Calculated properties

Compound, System, Method, Remark, Segregation energy relative to a substitutional site in bulk Mo (negative = favorable segregation) [eV]
Ca at a Σ = 7 (321)[-111] symmetric tilt boundary in BCC Mo, "solute swapped for a Mo atom 2.3 Å from the plane of the boundary, one per 0.93 nm² of boundary area", DFT (r2SCAN), this method missed its lab check, -1.00